Task: estimate the PBEsol result for Ni2TiSnO6 (R3) (remark: doubtful).
Answer: hole effective mass m_h* harmonically averaged over directions 2.817 mₑ